Calculated properties

Task: estimate the DFT (PBEsol) result for BaPtGa3 (space group I4mm) (remark: without LO-TO splitting).
Answer: highest Γ-point phonon frequency 185 cm-1